First-principles data

cubic Ta₃NbFe₄Co₄Ga₄ [P4̄3m, cubic] (+1.5% biaxial strain in the (111) plane) was studied in DFT (r2SCAN), where its total magnetic moment per atom equals 0.3 μB/atom.
Within HSE12, orthorhombic IrCo₆Ag₅ [Cmmm, orthorhombic] is found to have a total magnetic moment per atom of 1.1 μB/atom.
Rh2Sn3Pb [Fmm2] was studied in DFT (PBEsol) (remark: without LO-TO splitting), where its highest-frequency Γ mode without LO–TO splitting equals 220 cm-1.
Within MACE-MPA-0 (machine-learned potential), rhombohedral Rb₂KCu₃As₂ [R3̄m, rhombohedral] is found to have an elastic tensor component C44 of 6.66 GPa, a polycrystalline Poisson's ratio ν (Hill average) of 0.383, a speed of sound (longitudinal, polycrystalline) of 2.550 km s⁻¹, a S-wave velocity of the polycrystalline material of 1.111 km s⁻¹ and a Debye temperature derived from elastic moduli of 123.7 K.
Within PET-OMat-S (machine-learned potential), tetragonal Ca₃PbSe₄ [I4/mmm, tetragonal] is found to have a volume of 28 Å³/atom.
Within vdW-DF3-opt2, half-Heusler ZrPtPb is found to have a conduction-band effective mass of 0.79 m_0.
β-WP₂ was studied in vdW-DF-cx, where its D(E) averaged from about 0.2 eV below to about 0.2 eV above E_F equals 0.177 states/eV per atom.
Within DFT (r2SCAN), orthorhombic Cs₂AuBi [Cmcm, orthorhombic] (+3% biaxial strain in the (001) plane, other dimensions held) is found to have an E_strained − E_unstrained of 7.158 meV atom⁻¹ and a mean in-plane stress σ_∥ (positive = tensile) of 0.822 GPa.